An O atom (bonded to 2 Ga and 1 Zn at 1.83 to 2.06 Å) in a-Ga-Zn-O (cation ratio Ga:Zn = 5:1) (no defects, quench #6) was studied in LAK on r2SCAN geometries (remark: such values missed their lab check; a learned potential made the glass), where its ¹⁷O quadrupole coupling constant (C_Q) equals -3.70 MHz.